At the GLLB-SC level, double perovskite Cs2NaInCl6 (-0.8% biaxial strain in the (001) plane) (remark: doubtful) shows a m_h* (harmonic average over directions) of 1.875 m_0. According to PBE, CsLiTa2O6 in Fm-3m (remark: doubtful) has a m_h* (harmonic average over directions) of 1.541 m_0.